Calculated properties

Compound & Case & Functional & Remark & Energy required to push the molecule through the adsorbed layer, relative to the gas [eV] \\
\hline
Al(CH3)3 adsorbed on Al-terminated Al3Ta(110) precovered with 8.6 CH3O per nm² & 1.4 nm² cell & optB88-vdW//rev-vdW-DF2 & the layer has a lower arrangement that the search missed; a rough estimate, and no saddle; the path's top lies elsewhere & 1.86 \\
TaI$_{5}$ adsorbed on the N(CH$_{3}$)$_{2}$-precovered Si-terminated TaSi$_{2}$(10$\bar{1}$2) surface (3.9 N(CH$_{3}$)$_{2}$/nm²) & 1.53 nm² of surface per periodic cell & r2SCAN+rVV10//rev-vdW-DF2 & a rough estimate, and no saddle & 1.39 \\
SiH$_{2}$Cl$_{2}$ adsorbed on Ru/Si-terminated CsCl-type RuSi(110) precovered with 7.2 Cl per nm² & 0.97 nm² of surface per periodic cell & rev-vdW-DF2 & a rough estimate, and no saddle & 0.16 \\
Al(CH3)3 adsorbed on Mo(110) precovered with 8.0 Cl per nm² & 1.12 nm² cell & r2SCAN+rVV10//rev-vdW-DF2 & a rough estimate, and no saddle; the path's top lies elsewhere & 0.19 \\